Computed values

According to PBE+D3(BJ), SnCdO2 (tin cadmium oxide) (P4mm, #99) (4.5 GPa) has a mean atomic volume of 15 Å3/atom.
At the HSE06@PBE level, GaS (gallium sulfide) (P6_3mc, #186) (in the unit cell of GaSe) shows a calculated minimum direct band gap of 1.595 eV. Experiment gives unstrained GaS (phase not stated) a smallest direct gap of 3.05 eV (single crystal, 77 K).
At the optB86b-vdW level, Ba2TiSnO6 (barium titanium tin oxide) (P4/mmm, #123) shows a calculated band gap of 1.7 eV.
According to DFT (r2SCAN), Co2OTe (P3m1, #156) has an electronic DOS in a window of about ±0.2 eV centered on the Fermi energy of 0.350 states/eV per atom, an average Fermi velocity of 2.944 10⁵ m/s, a DOS spin polarization near EF of 53.17 % and a maximum site-projected spin moment of 2.395 Bohr magnetons.